DFT results

At the LAK on r2SCAN geometries level, an O atom (bonded to 2 In, 1 Ga and 1 Zn; to 1 In, 1 Ga and 1 Zn without the defect; 3.04 Å from the defect) at an O vacancy holding one H (charge -1; as H on metal; the missing O was bonded to 2 In and 1 Zn; nearest metals Zn at 1.4 Å, Ga at 1.5 Å, In at 2.4 Å, Zn at 2.9 Å and Zn at 3.5 Å) in amorphous InGaZnO4 (cooled at 3 K/ps) (remark: such values missed their lab check; a learned potential made the glass; metals trap two of the electrons, and in HSE06 such forms are almost never as stable as charge +1; the sign means little, as η is near 1) shows a NQCC C_Q for ¹⁷O of -3.21 MHz.

According to DFT-r2SCAN, an O atom (bonded to 3 In and 1 Zn; 2.94 Å from the defect) at interstitial H (charge +1; as a hydroxyl; nearest metals In at 2.4 Å, In at 2.6 Å, In at 2.8 Å, In at 2.9 Å and In at 3.4 Å) in amorphous oxide with a metal composition of In:Ga:Zn = 3:1:2 (remark: such values missed their lab check; a learned potential made the glass) has a NQCC C_Q for ¹⁷O of -2.81 MHz and an electric-field-gradient (EFG) asymmetry η of 0.53.